crystal	symmetry	system	theory	remark	result
Ni2 Pd1 Sc1	P4/mmm	V_Pd^0, 32-atom cell	AM05	doubtful	net magnetic moment of the simulation cell (spin only) 2.105 μB
As1 Na1 Sr1	F-43m	V_Na^0, 24-atom cell	BEEF-vdW	-	net magnetic moment of the simulation cell (spin only) 1 μB; maximum spin magnetic moment on a single atom 0.084 μB
Hf1 O6 Sr4	R-3c	V_Hf^0, 44-atom cell	r2SCAN	-	net magnetic moment of the simulation cell (spin only) 4 μB; maximum spin magnetic moment on a single atom 0.545 μB
ordered Mg0.4Hg0.2Zn0.4Se	I-4m2	P_Se (next to 4 Mg), 1 in 25	r2SCAN	doubtful	net magnetic moment of the simulation cell (spin only) 0.491 μB; maximum spin magnetic moment on a single atom 0.170 μB
MoO3-II	P21/m	Bi substituting for Mo, 1 in 8	rVV10	-	net magnetic moment of the simulation cell (spin only) 1 μB; maximum spin magnetic moment on a single atom 0.772 μB
Ca2PbI6	P-31m	neutral H interstitial, 27-atom cell	r²SCAN+D3(BJ)	-	net magnetic moment of the simulation cell (spin only) 1 μB
CoAg3C6N6	P-31m	neutral Ag vacancy, 32-atom cell	r²SCAN+rVV10	-	net magnetic moment of the simulation cell (spin only) 0.984 μB; maximum spin magnetic moment on a single atom 0.243 μB
Nb1 Ni2	Fd-3m	Hf_Nb, 1 in 8	HSE06	doubtful	net magnetic moment of the simulation cell (spin only) 12.02 μB
Br1 Cl1 Ge1	Pmn2_1	Au_Ge, 1 in 8	rev-vdW-DF2	doubtful	net magnetic moment of the simulation cell (spin only) 0.480 μB; maximum spin magnetic moment on a single atom 0.171 μB
CaGeO3 perovskite	Pnma	Cr substituting for Ge, 1 in 8	r²SCAN+rVV10	-	net magnetic moment of the simulation cell (spin only) 2 μB; maximum spin magnetic moment on a single atom 1.761 μB
Al2 Ga1 In4 N7	Cm	Hg_In (site 1 of 4), 1 in 8	r2SCAN	doubtful	net magnetic moment of the simulation cell (spin only) 0.333 μB; maximum spin magnetic moment on a single atom 0.105 μB
tricobalt tellurate (Co3TeO6)	R3	Al_Co (site 3 of 3), 1 in 12	HSE12s	not the ground state	net magnetic moment of the simulation cell (spin only) 32.25 μB; maximum spin magnetic moment on a single atom 2.722 μB